{"compound": "(001)-oriented ZrGa2Ge surface", "space_group": "I-4m2", "method": "r2SCAN", "surface formation energy [J m⁻²]": 1.14}